Computed values

## rhombohedral As2 La1 Rh1 (#166)
r2SCAN results
5d orbital population per La atom (occupied states): 2.1
4f orbital population per La atom (occupied states): 0.2
normalized first moment of the occupied La 4f projected density of states about E_F: -1.94 eV
4d orbital population per Rh atom (occupied states): 8.2
normalized first moment of the occupied Rh 4d projected density of states about E_F: -3.18 eV
4s orbital population per As atom (occupied states): 1.5

## trigonal Ge1 Se3 Si1 (#162)
r2SCAN+rVV10 results
colour parameter L*: 65
a* (CIELAB colour): -1
b* (CIELAB color): 4
chroma C*: 4

## trigonal Ag1 Cl6 K1 Th1 (#163)
r2SCAN+rVV10 results
3p orbital population per K atom (occupied states): 6.0
normalized first moment of the occupied K 3p projected density of states about the VBM: -11.98 eV
4d orbital population per Ag atom (occupied states): 9.9
normalized first moment of the occupied Ag 4d projected density of states about the VBM: -1.38 eV
6d orbital population per Th atom (occupied states): 2.0
5f orbital population per Th atom (occupied states): 0.6

## Mn3Co4Ga (I4/mmm)
r2SCAN results
average Bader charge of Mn: 0.50 e
average Bader charge of Co: -0.42 e
average Bader charge of Ga: 0.20 e

## monoclinic P1 Rb1 Se3 Te1 (#12)
r2SCAN+rVV10 results
4p orbital population per Rb atom (occupied states): 6.0
normalized first moment of the occupied Rb 4p projected density of states about E_F: -10.59 eV
3p orbital population per P atom (occupied states): 3.0
5s orbital population per Te atom (occupied states): 1.9
normalized first moment of the occupied Te 5s projected density of states about E_F: -10.63 eV
5p orbital population per Te atom (occupied states): 4.0

## trigonal Cr1 Na1 O8 S2 (#147)
HSE06 results
computed band-gap energy: 5.02 eV

## Sr2Ga3Ge4 (Cmce)
r2SCAN results
unscreened Drude plasma energy: 3.92 eV
smallest principal value of unscreened ħω_p: 2.53 eV
first (lowest) plasmon energy: 13.65 eV
localised surface plasmon Q factor (−ε_1/ε_2) for 633 nm light: 0.31
α_s (opaque sample): 34 %
T_vis of a 10 nm film: 18 %

## tetragonal Ca1 Ru1 Si1 (#129)
HSE06 results
computed band-gap energy: 0.00 eV